Formula & System & Method & Remark & Result \\
\hline
the gas-phase reaction Pt(CH2CHCH2)2 → PtH(CH2CHCH2) + CH2CCH2 & - & ωB97M(2)//PBE0-D3(BJ) & the same calculation in ωB97M-V missed its lab check on main-group barriers; the saddle lies below the separated products; a bond opens before this saddle, over an unknown barrier & activation enthalpy at 298 K (one step) 136.6 kJ/mol \\
ferroelectric LiNbO$_{3}$ & Ga atom occupying a Li lattice site & DD-RSH-CAM & - & distance from the Ga atom to its nearest neighbour, O (charge +2) 1.96 Å; displacement of the Ga atom from the lattice site (charge +2) 0.11 Å; distance from the Ga atom to its nearest neighbour, O (charge +1) 1.95 Å; displacement of the Ga atom from the lattice site (charge +1) 0.13 Å \\